low-density a-InGaZnO4 model with ρ = 5.53 g·cm⁻³, O atom (bonded to 1 In, 1 Ga and 1 Zn; 2.96 Å from the defect) at interstitial H (charge -1; as H on metal; nearest metals Zn at 1.7 Å, In at 1.9 Å, Ga at 3.1 Å, Ga at 3.4 Å and Zn at 3.4 Å) by HSE06 on r²SCAN geometries (remark: such values missed their lab check; a learned potential made the glass; usually not the lowest form at this charge) -> ¹⁷O quadrupolar coupling constant C_Q 5.51 MHz